DFT results

| Crystal | Case | Functional | Remark | Result |
|---|---|---|---|---|
| polar o-phase (Pca21) Hf0.5Zr0.5O2 containing uncompensated O vacancies at a site concentration of 3.12% | (111) layer strained biaxially by +2%, random alloy modelled by a single Hf16Zr16O62 SQS, no domain walls, long axis as 1 and polarization direction as 3, fluorite taken as the nonpolar reference | DFT (r2SCAN) | not checked against measurements | stiffness coefficient C11 291 GPa; stiffness coefficient C22 364 GPa; stiffness coefficient C33 349 GPa; stiffness coefficient C23 107 GPa; stiffness coefficient C13 73 GPa; stiffness coefficient C12 103 GPa |
| polar orthorhombic (Pca21) ZrO2 with Y on 12.5% of the cation sites, Ce on 6.25% of the cation sites and compensating vacancies on 3.12% of the O sites | stress-free, one quasi-random Zr26Y4Ce2O62 cell, single domain, axis 1 the long one and 3 along the polarization as counted from fluorite | hybrid DFT (HSE06) | not checked against measurements; the polar phase is strongly distorted | stiffness coefficient C11 317 GPa; stiffness coefficient C22 390 GPa; stiffness coefficient C33 380 GPa; stiffness coefficient C23 123 GPa; stiffness coefficient C13 90 GPa; stiffness coefficient C12 112 GPa |
| polar orthorhombic (Pca21) ZrO2 with Ge on 6.25% of the cation sites | (111) film at 0% biaxial strain, one quasi-random Zr30Ge2O64 cell, single domain, axis 1 the long one and 3 along the polarization as counted from fluorite | DFT (r2SCAN) | not checked against measurements | stiffness coefficient C11 280 GPa; stiffness coefficient C22 368 GPa; stiffness coefficient C33 377 GPa; stiffness coefficient C23 131 GPa; stiffness coefficient C13 85 GPa; stiffness coefficient C12 110 GPa |
| Be-doped polar orthorhombic HfO2 (Pca2₁) with Be on 3.12% of cation sites and charge-compensating vacancies on 1.56% of O sites | (001) layer strained biaxially by 0%, random alloy modelled by a single Hf31BeO63 SQS, no domain walls, long axis as 1 and polarization direction as 3, fluorite taken as the nonpolar reference | DFT (r2SCAN) | not checked against measurements | stiffness coefficient C11 354 GPa; stiffness coefficient C22 388 GPa; stiffness coefficient C33 379 GPa; stiffness coefficient C23 121 GPa; stiffness coefficient C13 103 GPa; stiffness coefficient C12 137 GPa |
| La-doped polar orthorhombic ZrO2 (Pca2₁) with La on 12.5% of cation sites and charge-compensating vacancies on 3.12% of O sites | (111) layer strained biaxially by 0%, random alloy modelled by a single Zr28La4O62 SQS, no domain walls, long axis as 1 and polarization direction as 3, fluorite taken as the nonpolar reference | DFT (r2SCAN) | not checked against measurements; the polar phase is strongly distorted | stiffness coefficient C11 277 GPa; stiffness coefficient C22 364 GPa; stiffness coefficient C33 352 GPa; stiffness coefficient C23 128 GPa; stiffness coefficient C13 88 GPa; stiffness coefficient C12 111 GPa |
| wurtzite GaN alloyed with Er at 33.3% of the cation sites | cell and ions relaxed to zero stress, one Ga32Er16N48 SQS cell, single ferroelectric domain | DFT (PBEsol) | not checked against measurements | stiffness coefficient C11 234 GPa; stiffness coefficient C12 125 GPa; stiffness coefficient C13 115 GPa; stiffness coefficient C33 207 GPa; stiffness coefficient C44 62 GPa |
| lithium- and phosphorus-codoped wurtzite GaN, with 4.17% and 4.17% of cation sites occupied, respectively | cell and ions relaxed to zero stress, one Ga44Li2P2N48 SQS cell, single ferroelectric domain | DFT (PBEsol) | not checked against measurements | stiffness coefficient C11 326 GPa; stiffness coefficient C12 121 GPa; stiffness coefficient C13 89 GPa; stiffness coefficient C33 361 GPa; stiffness coefficient C44 88 GPa |
| polar orthorhombic (Pca21) Hf0.5Zr0.5O2 with La on 6.25% of the cation sites, compensating vacancies on 1.56% of the O sites and uncompensated vacancies on 1.56% of the O sites | stress-free, one quasi-random Hf15Zr15La2O62 cell, single domain, axis 1 the long one and 3 along the polarization as counted from fluorite | DFT (r2SCAN) | not checked against measurements | stiffness coefficient C11 335 GPa; stiffness coefficient C22 360 GPa; stiffness coefficient C33 359 GPa; stiffness coefficient C23 119 GPa; stiffness coefficient C13 101 GPa; stiffness coefficient C12 129 GPa |